Computed values

Formula & Symmetry & System & Method & Remark & Isotropic component of the boron-11 hyperfine interaction [MHz] & A$_{dip}$(¹¹B) (A∥ = A$_{iso}$ + 2A_dip) [MHz] \\
\hline
cubic B1 N1 & F$\bar{4}$3m, #216 & magnesium–vacancy defect pair (MgB–VN), charge -1, spin 1/2, about Cs symmetry, nucleus: B with 3 N at 1.52 to 1.61 Å, 2.75 Å from the atom with the most spin, mean of 2 alike & r2SCAN on HSE06 geometries & in a test radical the isotropic part was over 25% off the all-electron value & 56.5 & 6.25 \\